Computed values

V_O + 2 F near the a-Al2O3/a-InGaZn4O7 interface, d_int = 5.2 Å (in a-Al2O3, from interface #1); r2SCAN (remark: one site in one model; a nearby site is lower; a lower state of another sort isn't counted; includes a wider rearrangement of the stack; a lower structure may be missing; not checked against measurements); binding energy of 2 F atoms relative to separate interstitials 3.7 Å into amorphous Al2O3 (positive if bound), Fermi level at the amorphous InGaZn4O7 valence-band edge: 1.78 eV; BE (positive if bound) vs. 2 separate interstitial F 3.7 Å into a-Al2O3, EF at the a-InGaZn4O7 gap centre: 1.78 eV; binding energy (positive if bound) relative to 2 separate atoms of interstitial F 3.7 Å into the amorphous Al2O3, Fermi level at the CBM of amorphous InGaZn4O7: 1.78 eV